Formula & Case & Method & Remark & O 1s XPS binding energy shift vs. the mean over O atoms in the defect-free film [eV] \\
\hline
amorphous InGaZnO4 of low density (5.24 g/cm³) & O atom (of a hydroxyl; neighbours Zn at 2.00 Å (which has 3 O), In at 2.14 Å (5 O); H at 0.963 Å; 0.96 Å from the defect) at interstitial H (charge -1; as a hydroxyl; nearest metals Zn at 2.6 Å, In at 2.7 Å, Ga at 3.4 Å, Ga at 3.5 Å and Zn at 3.6 Å) & r²SCAN ΔSCF & a learned potential made the glass; metals trap two of the electrons, and in HSE06 such forms are almost never as stable as charge +1; includes a lasting rearrangement of the glass; without the cell's charged background, about 0.2 eV higher per unit of positive charge & 1.37 \\